Simulation summary

PBEsol predicts that AuInTe4 (C2/m, No. 12) has a volume of 27.5 A^3/atom.